Formula  Symmetry  Functional  Remark  Result
Fm-3m Co2MnSi(110) on Pnma CaTiO3(001)  -  r²SCAN+rVV10  this method failed a lab check: work of separation  separation work 1.36 J/m²
CaSi/amorphous HfSiO4  -  r²SCAN  a learned potential made the glass; this method failed a lab check: effective work function on HfO₂  metal gate effective work function 3.68 eV
Ti6SnC3  No. 194  r²SCAN  -  E_f -0.7 eV/atom
VW4B3  No. 127  r²SCAN  -  atomic volume 11 Å^3/atom